Formula, Space group, Case, Theory, Remark, Result
N diffusion along the Σ3(111)[1-10] symmetric tilt GB in fcc Ir, -, -, DFT (PBEsol), the same calculation in r2SCAN missed its lab check, segregation energy referenced to the solute's lowest-energy site in bulk Ir (negative values favor segregation) -0.09 eV
"Si(111), with one H on each top Si atom, then modified (added HCl: 0.9 per nm²)", -, "recoil ejection of H from the surface, kick along the outward normal to the H atom, which has 1 H-Si bond to the surface and is outermost, 1.15 nm² cell at 0 K", HSE06 on r2SCAN geometries, the same calculation in r2SCAN missed its lab check on differences between elements' cohesive energies, unrelaxed removal energy of neutral H (all atoms fixed) 3.45 eV
YAl3N4, Cm, "interstitial Ar atom (Ar_i), an ordered alloy", DD-RSH-CAM, this charge state isn't settled, "nearest-neighbour Ar–N distance, charge state 0 2.50 angstrom"
(01-12) surface of α-AlF3 at its hexacoordinate site, -, "reaction Al* + 3 F* + 2 HI(g) → Al vacancy + AlFI2(g) + 2 HF(g) at a top Al atom (originally bonded to 6 F), 1.92 nm² cell", ωB97M-V//r2SCAN+rVV10, r2SCAN+rVV10 missed its lab check on which materials etch, overall reaction energy per removed atom 6.17 eV
LiF(100), -, "ligand transfer F* + SiCl3(CH3) → Cl* + SiFCl2(CH3), which hands Cl to a top Li atom (originally bonded to 5 F), 1.18 nm² cell", RPBE//r2SCAN+rVV10, r2SCAN+rVV10 missed its lab check on barriers; a lower path may exist, "E_a from the adsorbed state 0.94 eV; ΔE_TS (relative to the separated reactants) 1.22 eV; activation energy of the reverse reaction, measured from the adsorbed products 0.13 eV"
tetragonal PbTiO3(001) thin film (space group P4mm) with gold (001) top and bottom electrodes shorted together, -, "16 cation planes thick, ending in TiO2 below and PbO above, fcc Au strained to fit the film, abrupt single-domain model, polarized toward the top interface, reached by spontaneous reversal from the opposite polarity", LDA on r2SCAN+rVV10 geometries, not checked against measurements; the electrode is strained by up to 5.7%; a band edge may be pinned at the Fermi level, electric field across the film thickness (negative when opposing the polarisation) -2.1 MV/cm
lone Pd adatom on stepped Zn(0001) at the B step (triangular microfacet), -, -, transition-state theory on RPBE with r2SCAN+rVV10's prefactor, "the same calculation in r2SCAN+rVV10 missed its lab check on barriers; a lower route may have been missed; a lower site may have been missed; the adatom is metastable, as it's lower once it enters or rearranges the surface; the prefactor is assumed, and may be tenfold off", rate constant k(25 °C) per path for descent of the step by the exchange mechanism 290000 s⁻¹; rate constant k(100 °C) per path for descent of the step by the exchange mechanism 6.7e+06 s⁻¹; rate constant k(250 °C) per path for descent of the step by the exchange mechanism 2.4e+08 s⁻¹; rate constant k(400 °C) per path for descent of the step by the exchange mechanism 1.7e+09 s⁻¹
amorphous In-Ga-Zn oxide (In:Ga:Zn = 2:1:2), -, "In atom (bonded to 4 O at 2.04 to 2.10 Å), defect-free, quenched sample 5", LAK on r2SCAN geometries, "such values missed their lab check, which had only other elements; a learned potential made the glass; the sign means little, as η is near 1", C_Q(¹¹⁵In) -155 MHz
Sn diffusion along the coincidence interface of Rh(111) with Ti-terminated TiN(111), -, "matched at 16:13 surface cells, rotated by 13.9°, TiN strained by -0.4% and -0.4%", DFT (PBEsol), the same calculation in r2SCAN missed its lab check; an idealized interface, energy of substitutional Sn relative to the lowest-energy Sn configuration there 0.00 eV
a-GaZnO (Ga:Zn = 1:1), -, "Ga atom (bonded to 4 O; 3.12 Å from the defect) at an O vacancy holding one H (charge -1; as H on metal; the missing O was bonded to 2 Ga and 1 Zn; nearest metals Ga at 1.4 Å, Ga at 2.0 Å, Zn at 2.0 Å, Ga at 3.3 Å and Ga at 3.5 Å)", LAK on r2SCAN geometries, such values missed their lab check; a learned potential made the glass; metals trap two of the electrons; includes a lasting rearrangement of the glass, ⁷¹Ga quadrupolar coupling constant C_Q 16.4 MHz
a-GaZnO (Ga:Zn = 2:1), -, "O atom (bonded to 2 Ga and 1 Zn; 3.41 Å from the defect) at an O vacancy (charge 0; the missing O was bonded to 3 Ga; nearest metals Ga at 1.4 Å, Ga at 1.9 Å, Ga at 2.7 Å, Zn at 3.2 Å and Ga at 3.5 Å)", DFT (r2SCAN), such values missed their lab check; a learned potential made the glass, ¹⁷O quadrupole coupling C_Q (eQV_zz/h) 5.08 MHz; EFG tensor asymmetry 0.62
reaction Ta((CH3)3CN)(HN(CH3)2)(N(CH3)2)N* → Ta((CH3)3CN)(N(CH3)2)N* + HN(CH3)2* on N-terminated ε-TaN(10-11), -, -, optB88-vdW//rev-vdW-DF2, the same calculation in rev-vdW-DF2 missed its lab check, forward activation barrier from the adsorbed reactant 0.83 eV
bare (-111)-oriented monoclinic ZrO2 surface, -, "ordered monolayer of the amine C10H6F17N (R-NH2 → RNH2*, R = 1H,1H,2H,2H-perfluorodecyl), 3.38 molecules per nm², 3 per cell", r2SCAN+rVV10 on rev-vdW-DF2 geometries, this kind of calculation missed its lab check; such changes were mostly too negative, "work function shift ΔΦ on coating (vacuum-level step, excluding band bending) -1.03 eV"
clean (001)-oriented monoclinic HfO2 surface, -, "N atom (in C10H30N5Ta; bonded to 2 C and Ta; one of 3 alike) of reacted Ta(NMe2)5 (split into C8H24N4Ta (on Hf and O) and C2H6N (on Hf)), coverage 0.95 per nm²", r2SCAN on r2SCAN+rVV10 geometries, "the surface is metastable, as it has a lower form; includes a rearrangement of the slab; other products may be lower", "Q_Bader of N (ground state) -1.23 e; N Bader charge (core-hole state, incl. hole charge) -1.19 e; increase in the adsorbate's Bader electron population with the core hole (an overestimate of the charge transfer) 0.18; initial-state ΔBE(N 1s) range across like atoms (max − min) 0.48 eV"
TiSi2, Cmcm, "Br trapped at a vacancy of Ti, Br next to 8 Si", r2SCAN+rVV10 on rescaled r2SCAN geometries, "not checked against measurements; the lowest interstitial has a host atom off its site, which may take a high barrier to reach", "binding energy of interstitial bromine to the vacancy excluding ZPE (positive for attraction) 3.15 eV; E_b(Br–vacancy) for interstitial Br (positive = bound, incl. r²SCAN ZPE) 3.15 eV"
(101) surface of α-cristobalite SiO2 with 4.9 Q³ silanols per nm², -, "reaction O-AlCl2* + N2H4 → O-AlCl(NHNH2)* + HCl (co-reactant's ligand exchange; following O-H* + AlCl3 → O-AlCl2* + HCl; the grafted Al is bonded to one O and one OH of the surface), 1.63 nm² cell", RPBE//r2SCAN+rVV10, not checked against measurements, ΔE_rxn (separated reactants → separated products) 0.81 eV; E(separated products) − E(separated reactants) at the best site found 0.69 eV
Rh(100) surface with a cyclopentadienyl adlayer, -, 1.16 nm² cell, RPBE//rev-vdW-DF2, not checked against measurements, "average formation energy per adsorbate at a coverage of 0.9 nm⁻², relative to gas-phase CH4 and H2 5.10 eV; average formation energy per adsorbate at a coverage of 1.7 nm⁻², relative to gas-phase CH4 and H2 5.18 eV; average formation energy per adsorbate at a coverage of 2.6 nm⁻², relative to gas-phase CH4 and H2 5.43 eV; average formation energy per adsorbate at a coverage of 3.4 nm⁻², relative to gas-phase CH4 and H2 5.58 eV"
SiH3Cl(ads) → SiH3(ads) + Cl(ads) on Si-terminated NbSi2(10-12) at an Cl precoverage of 9.1 nm⁻², -, 1.53 nm² cell, rev-vdW-DF2, "the layer has a lower arrangement that the search missed; the barrier may be too high, as the path starts above the reactants' lowest state; the surface itself rearranges; counts from the reactant's rearranged layer; the top may be too high, as its layer is in a higher form than the reactant's; the search may have missed a lower arrangement of the layer; may include a further rebuilding of the surface", "Si–Cl distance in the transition state, breaking bond 2.39 angstrom; magnitude of the imaginary frequency at the transition state in the rigid-slab approximation 183 1/cm; net atomic Bader charges summed over the adsorbate in the transition state -0.10 e; E_ZPE(TS) − E_ZPE(IS) -0.01 eV"
single Mg adatom on the Ta(100) surface, -, -, transition-state theory on PBEsol with r2SCAN+rVV10's prefactor, the same calculation in r2SCAN+rVV10 missed its lab check on barriers, hopping rate per path in the easiest direction at 25 °C 65000 s⁻¹; hopping rate per path in the easiest direction at 100 °C 2.6e+06 s⁻¹; hopping rate per path in the easiest direction at 250 °C 1.8e+08 s⁻¹; hopping rate per path in the easiest direction at 400 °C 1.9e+09 s⁻¹
rock-salt TiN, Fm-3m, "vanadium (V, which isn't a vacancy) on Ti's site next to a vacancy of Ti, in the lowest form on its migration path", DFT (r2SCAN), a rival form or path lies close; not checked against measurements, V_rel -4.0 Å³
the aqueous cleavage of the Si-N bond of Si(NHSiH3)(NH2)2-NHSiH3 (a cluster model of silicon nitride) by two HF, -, "3 further explicit waters, etchant at 1 mol/L, its parts already together, associative path", PBE0-D3(BJ)/SMD//B3LYP-D4, "this method missed its lab check; probably overstates the barrier, as another protonated group would leave first; ωB97M-V's Si-N barriers are far below those from measured etch rates", activation free energy at 25 °C (largest rise from the reactants or any earlier minimum) 46.5 kJ mol⁻¹; decadic logarithm of the Eyring–Polanyi rate per bond in s⁻¹ at 25 °C with the pre-formed etchant complex at 1 mol dm⁻³ 4.6
first intermediate in the aqueous oxidation of the Si-Si bond of Si(SiH3)F2-SiH3 (a cluster model of silicon) by H2O2, -, "1 further explicit water, etchant at 1 mol/L, multistep oxidation; at this point: adduct", ωB97M-V/SMD//B3LYP-D4, -, Wiberg bond index (WBI) for the Si-Si bond to the departing group 0.94; intrinsic atomic orbital (IAO) charge on the Si center 1.12 e; IAO charge on the leaving Si 0.35 e; Si-O WBO (newly formed bond) 0.50
Si2H6* → SiH3SiH2* + H* on the Si-terminated tetragonal MoSi2(112) surface with 1.8 C6H6/nm² preadsorbed, -, 1.65 nm² cell, rev-vdW-DF2, this method missed its lab check on clean surfaces' barriers; DFT didn't follow the whole path, "forward activation barrier from the adsorbed reactant 0.37 eV; E_a,app (from the gas-phase reactant) -0.15 eV"
wurtzite AlN, -, "Ge-Si pair (GeAl–SiAl), charge -1, spin 1/2, about Cs symmetry, nucleus: Ge with 2 N at 2.03 Å, part of the defect and with the most spin", r2SCAN on HSE06 geometries, this charge is never the stable one, e²qQ/h of ⁷³Ge 62.5 MHz; N↑ − N↓ in the atom's Voronoi cell 0.435 electrons
amorphous GeSe, -, "reaction Ge-Se + HCl → Ge-Cl + H-Se of one molecule with one Ge-Se bond, at one 2.4 Å bond picked as typical, with the attacked Ge bonded to 4 Se, and the leaving Se to 2 Ge at an angle of 98° to the bond", r2SCAN+rVV10, "barely checked against measurements; a learned potential made the glass; probably about 0.2 eV too low, to judge by coupled cluster on molecules; the highest of 2 saddles; a higher saddle may lie on the way", energy of the activated complex relative to the free gas and the bare glass 0.90 eV; energy barrier relative to the most stable pre-reaction complex at the bond 0.78 eV
interstitial C near the interface of amorphous Al2O3 on amorphous InGaZn4O7, -, "1.3 Å into the amorphous Al2O3 from interface 2, bonded to 2 O + 1 Zn at charge +2, bonded to 1 Al + 1 In + 2 O at charge 0, Fermi level at the VBM of amorphous InGaZn4O7, against graphite", HISS, one site in one model; includes a wider rearrangement of the stack; not converged with the cell's size; not checked against measurements, defect formation energy in charge state +1 1.00 eV; defect formation energy in charge state 0 4.07 eV
reaction of aqueous HF plus H3O⁺ that breaks the Hf–N bond in a Hf(OH)3-NHHf(OH)3 cluster representing the oxidized surface of hafnium nitride, -, "3 further explicit waters, etchant at 1 mol/L, its parts already together, a path on which the metal first binds the new group", ωB97M-V/C-PCM//B3LYP-D4, "this method missed its lab check; the metal has fewer neighbors than in many solids, so may react far more easily than its film; the metal may hold too few waters; ωB97M-V's barriers on metals are below measured ones; forms with a further bridge, which can be much lower, were left out", activation free energy at 25 °C (largest rise from the reactants or any earlier minimum) 64.3 kJ mol⁻¹; decadic logarithm of the Eyring–Polanyi rate per bond in s⁻¹ at 25 °C with the pre-formed etchant complex at 1 mol dm⁻³ 1.5
Si dangling bond (backed by three O) with added F near the interface of nitrided SiO2 on Si(110), -, 6.1 Å into the amorphous SiO2 from interface 1, DFT (r2SCAN), "one site in one model; the site was built around H, so may be tight; a lower structure may be missing; not checked against measurements", "energy of the passivation reaction with respect to free F2 molecules, for a Fermi level at the center of the Si bandgap (negative values exothermic) -6.19 eV; reaction energy for passivation by HF with release of 1/2 H2 (E_F at Si mid-gap, negative = exothermic) -3.37 eV"
amorphous La2Hf2O7, -, "reaction La-O + H2O → La-OH + H-O of one molecule with one La-O bond, at one 2.42 Å bond picked for a low transition state, with the attacked La bonded to 6 O, and the leaving O to 1 Hf and 2 La at angles of 104° and 131° to the bond", PBE0-D3(BJ) on r2SCAN+rVV10 geometries, not checked against measurements; a learned potential made the glass; other bonds change too; the search is unsure in glasses with a metal; the energy may include a settling of the glass, pre-reaction complex (PRC) formation energy from the free gas molecule and the empty glass host -1.01 eV
InGaZnO4, P2/m, "Mg-N pair (MgZn–NO), with its cations ordered, on the O site with 2 Ga + 2 Zn neighbours at a mean 2.03 Å, net spin 1 μB at charge +2 and 0 μB at charge +1, in a metastable form at charge +2", hybrid DFT (HSE06), one charge is never the lowest (negative U); the pair isn't bound at some charges, (+2/+1) double donor level above the valence band 1.02 eV; (+2/+1) double donor level below the conduction band 2.00 eV
diffusion of the pair of substitutional Ta and a vacancy on Si sites along the coincidence interface of tetragonal MoSi2(110) with Ti-terminated TiN(111), -, "matched at 4:9 surface cells, rotated by 0.1°, TiN strained by 0.9% and 0.6%", DFT (r2SCAN), "this method missed its lab check; an idealized interface; may be too low, as the bulk's cell is small", defect segregation energy with respect to bulk MoSi2 (negative = bound) -1.38 eV
initially unterminated α-Al2O3(0001) carrying O-to-2 Cl replacements at 2.9 per nm², -, "recoil ejection of AlCl from the surface, kick along the outward normal to the group fragment of 1 Al and 1 Cl as a whole with ligands that it shared with its neighbours, which has 3 Al-O and 1 Cl-Al bonds to the surface and whose Al lies 2.31 Å below the highest atom, 1.37 nm² cell at 0 K, one trajectory after a recoil of 22.56 eV", r2SCAN molecular dynamics, -, rise of the fragment of 1 Al and 1 Cl (at 60.58 fs) 3.52 Å; rise of the fragment of 1 Al and 1 Cl (at 72.69 fs) 4.04 Å; rise of the fragment of 1 Al and 1 Cl (at 85.25 fs) 4.58 Å; rise of the fragment of 1 Al and 1 Cl (at 96.45 fs) 5.05 Å